r2SCAN + harmonic transition-state theory run on threefold-coordinated Ge with a dangling bond, bonded to two Ge and one Si, near the interface of SiO2 on strain-relaxed Si0.25Ge0.75(001), 0.5 Å into the Si0.25Ge0.75 from interface 2, total charge +1, reaction: Ge-H → bare Ge + H in a nearby bond (remark: one path at one site in one model; the products have a lower arrangement; only H's modes are counted; no tunnelling; the same calculation in HSE06 missed its lab check) finished: reverse-rate isotope ratio, H over D, at T = 125 °C = 2.0, reverse-rate isotope ratio, H over D, at T = 400 °C = 1.6
ωB97M-V//ωB97X-D3(BJ) run on the gas-phase ligand exchange Pt(CH3)2(cod) + SiH2I2 → Pt(CH3)(cod)I + SiH2ICH3, cod: 1,5-cyclooctadiene (remark: not checked against measurements; part of the path wasn't followed, so the barrier may be higher) finished: relative enthalpy ΔH of the singlet TS in step 2 of 2 at 298 K (separated reactants as zero) = 68.8 kJ mol⁻¹
RPBE//rev-vdW-DF2 run on CH3OH(ads) → CH3(ads) + OH(ads) on EtCp-precovered Ru(10-15) (1.8 (EtCp) per nm²), slab cell with a surface area of 1.69 nm² (remark: only an estimate, as no saddle converged) finished: forward barrier Ea,fwd, referenced to the adsorbed reactant = 0.64 eV, Ea of the reverse step, with the products adsorbed apart as the reference = 1.82 eV
PBEsol on HSE06 geometries run on monoclinic IGZO (space group #10), Li substitutional on Zn neighboring a Mg substitutional on Zn, Ga and Zn ordered in rows, charge +1, spin 1, about Cs symmetry, nucleus: Zn with 4 O at 1.96 to 2.04 Å, 2.04 Å from the atom with the most spin, mean of 2 alike finished: zinc-67 nuclear quadrupole coupling constant (NQCC) = 9.88 MHz, N↑ − N↓ in the atom's Voronoi cell = 0.012 electrons
HSE06-D3(BJ)//r2SCAN+rVV10 run on hydroxylated α-cristobalite SiO2(101) (single silanols, 4.9 OH/nm²), reaction O-H* + SiHMe(OEt)2 → O-SiHMe(OEt)* + EtOH (first ligand exchange), A_cell = 1.63 nm² finished: E_LUMO − E_vac of the slab after reaction, with any gaseous byproduct removed = -0.93 eV
LAK on r2SCAN geometries run on amorphous In-Ga-Zn oxide (In:Ga:Zn = 3:2:1), Zn atom (bonded to 3 O and 1 H; to 4 O without the defect; 1.81 Å from the defect) at an O vacancy holding one H (charge -1; as H on metal; the missing O was bonded to 2 In, 1 Ga and 1 Zn; nearest metals Zn at 1.8 Å, Ga at 2.0 Å, In at 2.2 Å, In at 2.6 Å and In at 3.3 Å) (remark: such values missed their lab check; a learned potential made the glass; it may ionize in a larger cell; metals trap two of the electrons, and in HSE06 such forms are almost never as stable as charge +1; includes a lasting rearrangement of the glass) finished: electric quadrupole interaction constant C_Q(⁶⁷Zn) = 30.0 MHz
r2SCAN on HSE06 geometries run on rutile titania, Al substitutional on Ti neighboring an interstitial H atom, charge -1, spin 1/2, about C1 symmetry, nucleus: O with 3 Ti at 1.87 to 2.03 Å, 2.03 Å from the atom with the most spin, the higher in isotropic coupling's size of 2 such finished: nuclear quadrupole coupling constant of ¹⁷O = 1.23 MHz, N↑ − N↓ in the atom's Voronoi cell = 0.010 electrons
HSE06 run on aluminum nitride, Tc substitutional on Al, charge -2, spin 2, about Cs symmetry, nucleus: Al with 4 N at 1.87 to 1.90 Å, 5.09 Å from the atom with the most spin, mean of 2 alike finished: N↑ − N↓ in the atom's Voronoi cell = 0.005 electrons, PAW-sphere s spin population of the atom = 0.002 electrons, local p-channel spin population (PAW-sphere projection) = 0.002 electrons, d-orbital spin population in the atom's PAW sphere = 0.001 electrons
r2SCAN-D4//ωB97X-D3(BJ) run on vapor-phase ligand metathesis of TiI4 with Ga(CH3)3 giving Ti(CH3)I3 and Ga(CH3)2I (remark: not checked against measurements) finished: relative enthalpy ΔH of the singlet TS in step 1 of 2 at 298 K (separated reactants as zero) = 13.6 kJ mol⁻¹
LAK on r2SCAN geometries run on amorphous In-Ga oxide (In:Ga = 1:2), In atom (bonded to 6 O; 3.19 Å from the defect) at an O vacancy holding one H (charge +1; as H on metal; the missing O was bonded to 1 In and 2 Ga; nearest metals Ga at 1.9 Å, In at 2.3 Å, Ga at 2.5 Å, Ga at 2.8 Å and Ga at 3.5 Å) (remark: such values missed their lab check, which had only other elements; a learned potential made the glass) finished: quadrupole coupling constant C_Q of ¹¹⁵In = -223 MHz
LDA run on Zn/Sn co-substituted AlN in the layered hexagonal phase, kept flat, with cation-site fractions of 4.17% and 4.17%, respectively, stress-free, Al44Zn2Sn2N48 SQS supercell, one configuration (remark: not checked against measurements) finished: E − Ewz = 214.9 meV per formula unit
RPBE//r2SCAN+rVV10 run on F/Si(110) at a coverage of one F on every top-layer Si atom, etch step (*Si)(*SiF)2SiF + H2O(g) → (*Si)(*SiF)2Si(OH) + HF(g) (H2O replacing F), A_cell = 1.25 nm² (remark: r2SCAN+rVV10 missed its lab check on barriers) finished: forward barrier from the adsorbed state = 1.39 eV, energy of the transition state with respect to the infinitely separated reactants = 1.41 eV, E(TS) − E(adsorbed products) = 0.32 eV
r2SCAN run on amorphous In-Ga oxide (In:Ga = 1:5), O atom (bonded to 2 In and 1 Ga; 3.05 Å from the defect) at an O vacancy holding one H (charge -1; as H on metal; the missing O was bonded to 1 In and 2 Ga; nearest metals Ga at 1.7 Å, In at 1.8 Å, Ga at 2.2 Å, Ga at 3.2 Å and Ga at 3.3 Å) (remark: not checked against measurements; a learned potential made the glass; metals trap two of the electrons, and in HSE06 such forms are almost never as stable as charge +1; without the cell's charged background, about 0.2 eV higher per unit of positive charge; with the core hole its sign may differ) finished: initial-state chemical shift of the O 1s binding energy from its mean in the defect-free film = -0.33 eV, initial-state O 1s core-level shift (CLS) from the same atom's binding energy in the pristine structure = -0.29 eV
optB88-vdW//rev-vdW-DF2 run on HCOOH(a) → HCO(a) + OH(a) on Mo(110) precovered with 2.9 × 10¹⁴ (CH3)3CN/cm², slab cell with a surface area of 1.75 nm² (remark: the same calculation in rev-vdW-DF2 missed its lab check on clean surfaces' barriers; any barrier to entering the layer is left out) finished: Ea,app (from the gas-phase reactant) = -1.02 eV
r2SCAN run on MgZnO2 (space group 26, Pmc2₁) with an Zr concentration of 6.6×10²⁰ cm⁻³ on Mg sites (3.12% of them), atomically ordered alloy, neutral dopants on a regular lattice, r2SCAN cell of the dopant-free crystal (remark: the same calculation in HSE06 missed its lab check) finished: Δm*_opt/m*_opt due to SOC (rigid-band undoped host, same electron count) = 0.0 %
HISS run on interstitial H close to the a-Al2O3/(-201)-oriented β-Ga2O3 interface, on the a-Al2O3 side, 4.2 Å from interface 2, bonds: 1 O at charge +1, 2 Al at charge -1 (remark: one site in one model; a metastable level in HSE06; its depth differs with its charge; the same calculation in HSE06 missed its lab check) finished: E(0/-1) − EV(β-Ga2O3) = 4.15 eV
rev-vdW-DF2//r2SCAN+rVV10 run on fluorinated monoclinic ZrO2(-111) surface at a F coverage of 18.0 nm⁻², reaction Zr* + 4 F* + 2 CH4(g) → Zr vacancy + ZrF2(CH3)2(g) + 2 HF(g) at a top Zr atom (originally bonded to 6 F; already out on the surface, 6.4 Å from its lattice site), surface: rebuilt, cell area: 1.33 nm² (remark: r2SCAN+rVV10 missed its lab check on which materials etch; the surface has many rebuilt forms, and lower ones may exist; the surface is metastable, as it has a lower form) finished: energy change of the overall reaction per etched atom = 6.78 eV
ωB97M-V/SMD//B3LYP-D4 with 12 explicit outer waters run on [Rh(H2O)6]³⁺(aq) + C3H4N2(aq) ⇌ [Rh(C3H4N2)(H2O)5]³⁺(aq) + H2O, ligand, in any protonation state: imidazole (remark: this method missed its lab check; the method's mean absolute error on like measurements is 2.5 log units) finished: common logarithm of the equilibrium binding constant at 25 °C = 11.8, standard Gibbs energy of reaction (ΔrG°) at 25 °C = -67.6 kJ mol⁻¹
ωB97M-V/SMD//B3LYP-D4 run on third intermediate in the aqueous cleavage of the Si-Si bond of SiH2(SiH3)-SiH3 (a cluster model of silicon) by F⁻, 6 further explicit waters, etchant at 1 mol/L, associative path; at this point: with the bond broken and a new group on the center finished: IAO partial charge of the central Si = 0.88 e, intrinsic atomic orbital (IAO) charge of the departing silicon = -0.28 e
LDA on r2SCAN+rVV10 geometries run on a shorted capacitor of tetragonal (P4mm) PbTiO3 (001) between Rh(001) electrodes, 16 cation planes thick, ending in TiO2 below and PbO above, fcc Rh strained to fit the film, abrupt single-domain model (remark: not checked against measurements) finished: up-polarity energy with respect to down polarity = -0.27 J m-2
HSE06 run on ferroelectric LN (space group #161), Ba substitutional on Li finished: closest barium–oxygen distance, charge state +1 = 2.38 Å, off-center distance of the Ba dopant, charge state +1 = 0.54 Å, closest barium–oxygen distance, charge state 0 = 2.39 Å, off-center distance of the Ba dopant, charge state 0 = 0.56 Å
HSE06 run on gallium(III) arsenide, Os substitutional on Ga, overall spin moment 0 μB when the defect charge is +1, 1 μB when it is 0 (remark: such barriers missed their lab check, and real ones can be far lower) finished: nonradiative electron capture barrier in the Marcus approximation, charge state +1 before capture = 0.31 eV, classical barrier for hole capture at charge state 0 (configuration-coordinate diagram) = 0.66 eV, non-radiative hole-capture barrier by Marcus theory, starting from charge state 0 = 0.54 eV
rev-vdW-DF2 run on Mo(PF3)6 surface species on a Mo5Si3(110) slab with silicon termination finished: max. Mo-P bond length (adsorbate) = 2.37 Å, max. F-P bond length (adsorbate) = 1.58 Å
PBEsol on HSE06 geometries run on wurtzite GaN (space group P63mc), Mn on Ga's site next to interstitial Li, charge +1, spin 2, about C1 symmetry, nucleus: Ga with 4 N at 1.94 to 1.96 Å, 3.14 Å from the atom with the most spin (remark: the isotropic part lacks core polarization) finished: A_iso(⁶⁹Ga) = 17.1 MHz, b(⁶⁹Ga) (axial hf term, A∥ = a + 2b) = 1.18 MHz